Calculated properties

* GaIn5P6 (100) surface (space group C2), 12.3 Å film: DFT-HSE06 mean distance to the nearest neighbour 2.472 Å, distance between the film's outermost nuclei 10.83 Å, shortest distance between two atoms 2.375 Å
* GeNiTa2 (001) surface (space group P2_1/m), 13.1 Å film: DFT-r2SCAN mean distance to the nearest neighbour 2.451 Å, distance between the film's outermost nuclei 11.24 Å, shortest distance between two atoms 2.318 Å
* Au12Ge (001) surface (space group Im-3), 3.8 Å film: DFT-r2SCAN mean distance to the nearest neighbour 2.760 Å, distance between the film's outermost nuclei 2.776 Å, shortest distance between two atoms 2.721 Å
* AgAuInY, (110) film, about 10 Å thick, with Cu for the outermost Ag: DFT-PBEsol mean distance to the nearest neighbour 2.777 Å, height between the outermost atoms 8.210 Å, distance from a replaced site to the nearest atom of the rest of the film 2.635 Å
* GeMg2O4 (010) surface (space group Pbam), 9.0 Å film: DFT-HSE06 mean distance to the nearest neighbour 1.903 Å, distance between the film's outermost nuclei 7.718 Å, shortest distance between two atoms 1.816 Å
* CoMo5Nb6 (001) surface (space group Immm), 13.5 Å film: DFT-r2SCAN mean distance to the nearest neighbour 2.701 Å, distance between the film's outermost nuclei 11.21 Å, shortest distance between two atoms 2.653 Å
* Au2Sn2Sr (010) surface (space group P2_1/m), 4.6 Å film: DFT-r2SCAN mean distance to the nearest neighbour 2.802 Å, distance between the film's outermost nuclei 2.976 Å, shortest distance between two atoms 2.696 Å
* BeCN2 (100) surface (space group I-4m2), 11.8 Å film: DFT-HSE06 mean distance to the nearest neighbour 1.333 Å, distance between the film's outermost nuclei 10.83 Å, shortest distance between two atoms 1.171 Å
* Al5Ni2RhRu2 (110) surface (space group P4mm), 8.4 Å film: DFT-r2SCAN mean distance to the nearest neighbour 2.480 Å, distance between the film's outermost nuclei 6.393 Å, shortest distance between two atoms 2.361 Å
* CuRbTe3 (001) surface (space group C2/c), 11.5 Å film: DFT-r2SCAN mean distance to the nearest neighbour 2.819 Å, distance between the film's outermost nuclei 10.65 Å, shortest distance between two atoms 2.556 Å
* Ba, (0001) film, about 14 Å thick, with Eu for the outermost Ba: DFT-PBEsol mean distance to the nearest neighbour 4.091 Å, height between the outermost atoms 10.04 Å, distance from a replaced site to the nearest atom of the rest of the film 4.091 Å
* RuRh2 (space group I4/mmm), (001) surface, 11.3 Å film: DFT-r2SCAN mean distance to the nearest neighbour 2.621 Å, distance between the film's outermost nuclei 9.282 Å, shortest distance between two atoms 2.604 Å